Simulation summary

[HSE06] Zn₂Pt₃Mo (P4/mmm): V/N = 14.5 A^3/atom
[rMS-RPBEl] NbPt2 (I4/mmm): density of states within about 0.2 eV of the Fermi energy = 0.451 states/eV per atom, average band velocity magnitude at E_F = 4.832 10⁵ m/s
[LDA (VWN)] In₃MgBa (I4̄m2), (001) in-plane biaxial strain of +0.5%: density of states within about 0.2 eV of the Fermi energy = 0.351 states/eV per atom
[PBEsol] AgPdSc (I4mm): V/N = 17.2 A^3/atom
[PBEsol] Hg₂Mg₂Se₃Te (R3m), (112̄0) in-plane biaxial strain of +2% (remark: without LO-TO splitting): highest phonon wavenumber at q = 0 (without LO–TO splitting) = 292 cm⁻¹
[r2SCAN] ScInRb₂S₄ (P2/m), constrained to the Rb₂YScS₄ lattice (remark: without LO-TO splitting): highest phonon wavenumber at q = 0 (without LO–TO splitting) = 289 cm⁻¹
[PBEsol] MoMg₃N₄ (Pmn2₁) (remark: without LO-TO splitting): highest phonon wavenumber at q = 0 (without LO–TO splitting) = 869 cm⁻¹
[EAM (force field)] Ta3Ni2 (I4/mmm): bulk modulus = 138 GPa